Simulation summary

Formula  Symmetry  Case  Method  Remark  Highest Γ-point phonon frequency [cm^-1]
monoclinic ordered Mg0.25Cd0.25Hg0.5Se  Pm, No. 6  on the lattice of MgCdHg2S4  r²SCAN  without LO-TO splitting  332
monoclinic Ga4Al2N4SbP  Cm, No. 8  -  PET-OMat-S (machine-learned potential)  without LO-TO splitting  647